Within r²SCAN+rVV10, CdHgSeTe (space group I2_12_12_1) is found to have a ρ_calc of 6.83 g/cm3, a formation energy ΔEcp relative to the most competing phases of 46 meV/atom and a cohesive energy of the solid of 2.20 eV atom⁻¹.
Within r²SCAN+rVV10, Ca5Cd2O7 (space group R-3m) is found to have a formation energy per atom of -2.73 eV atom⁻¹.
CrB-type IrTh(111) surface was studied in r²SCAN, where its surface energy γ equals 1.25 J/m^2.
Within DD-r²SCANH with spin-orbit coupling, F16Sr3Th3 (space group P31m) is found to have a calculated bandgap of 3.94 eV.
GeLa2Pd6 (space group Fm-3m) was studied in r²SCAN, where its mean atomic volume equals 19.3 Å3/atom.
Within r²SCAN, Cu4Ir5Pt6 (space group P3m1) is found to have a mean atomic volume of 14.0 Å3/atom.
Mg10Sb2Te7 (space group R-3m) was studied in HSE, where its calculated bandgap equals 0.94 eV.
Within HSEsol, B8Ba24FO24Sb7 (space group Cm) is found to have a calculated bandgap of 0.76 eV.